Simulation summary

compound, method, hole barrier from the film into the substrate [eV], electron barrier from the substrate into the film [eV]
cubic Cu3VS4(100) with a hexagonal ZnO(11-20) overlayer, r2SCAN+rVV10 with HSE06 band edges, -0.694, -0.174
orthorhombic InGaN2(010) [wurtzite (10-10)] with a SiO2(001) (P4_12_12) overlayer, r2SCAN+rVV10 with HSE06 band edges, -2.81, 3.15
P-4m2 Si3Ge(110) [diamond structure (100)] on P4/nmm SnO(001), r2SCAN+rVV10 with HSE06 band edges, 0.101, 0.684
kesterite Cu2ZnSnS4(001) with a tetragonal CaHI(001) overlayer, r2SCAN+rVV10 with HSE06 band edges, -1.44, 1.15
TiO2(112) (I4_1/amd) with a cubic SrTe(100) overlayer, r2SCAN+rVV10 with HSE06 band edges, 3.07, 1.68
orthorhombic KAs(001) with a cubic CaTe(100) overlayer, r2SCAN+rVV10 with HSE06 band edges, -1.06, -0.380
"cubic Si(100) with a cubic BaO(100) overlayer, coincidence cell 2", r2SCAN+rVV10 with HSE06 band edges, -1.40, 0.712
P-3m1 SnS2(0001) on P42/mnm SnO2(100), r2SCAN+rVV10 with HSE06 band edges, 1.53, 0.960
F-43m YNiSb(110) on Fd-3m Ca2Nb2O7(110), r2SCAN+rVV10 with HSE06 band edges, 2.86, 0.332
cubic InP(100) with a tetragonal Sr2ZnN2(001) overlayer, r2SCAN+rVV10 with HSE06 band edges, 0.371, 0.610
wurtz-stannite Cu2MgSiS4(110) with a cubic ZnSe2(100) overlayer, r2SCAN+rVV10 with HSE06 band edges, -0.00971, -1.46
"F-43m AlP(110) on Fm-3m BaO(100), fit 2", r2SCAN+rVV10 with HSE06 band edges, 0.590, -0.372
Pnma SrZrO3(001) on F-43m InP(110), r2SCAN+rVV10 with HSE06 band edges, -3.14, 0.778
perovskite YScO3(100) with a cubic NaCl(110) overlayer, r2SCAN+rVV10 with HSE06 band edges, -1.44, -1.05
TiO2(101) (I4_1/amd) with a cubic BaTe(100) overlayer, r2SCAN+rVV10 with HSE06 band edges, 3.18, 1.63
"monoclinic Ga2O3(100) with a defect chalcopyrite ZnAl2Te4(100) overlayer, coincidence cell 2", r2SCAN+rVV10 with HSE06 band edges, 1.72, -0.256